Calculations on an ordered monolayer of the thiol C18H38S (R-SH → RS* + H*, R = octadecyl, H* on a surface anion) on bare monoclinic HfO2(-111) substrate (coverage 2.29 molecules nm⁻², 1 per surface cell) with rev-vdW-DF2 (remark: this kind of calculation missed its lab check; such tilts were far too large) yield a θ_tilt of the chains (vs surface normal) of 66 degrees.

Calculations on the reaction CH3C(CH3)CHC(CH3)CH3* → Hdmpd* + H* on Ru(0001) (Hdmpd: 2,4-dimethyl-1,3-pentadiene) with rev-vdW-DF2 yield a d(C–H) at the transition state for the bond being cleaved of 1.54 Å, a rigid-slab imaginary frequency at the first-order saddle point, given as a positive number of 926 1/cm, a Bader charge on the adsorbate in the transition state (net) of -0.42 e and a change in forward activation energy on including zero-point energy of -0.14 eV.

With DD-PBE0 on HSE06 geometries, we obtain for a gallium–oxygen divacancy (Vac(Ga)–Vac(O)) in beta-gallium sesquioxide (charge 0, spin 1/2, on the Ga site with 4 O at a mean 1.84 Å and the O site with 3 Ga at a mean 1.91 Å, about Cs symmetry, nucleus: Ga with 4 O at 1.82 to 1.87 Å, 4.29 Å from the atom with the most spin) a nuclear quadrupole coupling constant (NQCC) of gallium-69 of 16.2 MHz and a Voronoi atomic spin population ρ of 0.000 electrons.

With HSE06 on r2SCAN geometries, we obtain for an O atom (bonded to 2 Ga and 2 Zn at 1.88 to 2.12 Å) in amorphous In-Ga-Zn-O (In:Ga:Zn = 2:1:2) (defect-free quenched configuration #2) (remark: such values missed their lab check; a learned potential made the glass) a ¹⁷O C_Q of -3.12 MHz.